Computed values

r2SCAN with half a core hole predicts that the mean spectrum of 64 random O atoms in a-Ga-Zn-O (cation ratio Ga:Zn = 2:1) (1 eV-broadened spectrum of the pristine material, energy-calibrated to the exp. ZnO peak) (remark: such values missed their lab check; a learned potential made the glass) has an onset of the O K-edge absorption (where the cross-section reaches 0.25 Mb) of 532.71 eV, a centroid of the O K-edge absorption (over 528 to 548 eV) of 539.22 eV and a peak energy of the O K-edge absorption (the only peak) of 537.8 eV. optB88-vdW//rev-vdW-DF2 gives the reaction Ru(cymene)(tmm)* → Ru(cymene)* + tmm* on Ru(0001) precovered with 7.5 CO per nm² (1.59 nm² cell, cymene: p-cymene, tmm: trimethylenemethane) (remark: the same calculation in rev-vdW-DF2 missed its lab check on clean surfaces' barriers; the path may rise further; only an estimate, as no saddle converged) an activation barrier from the adsorbed reactant of 1.19 eV.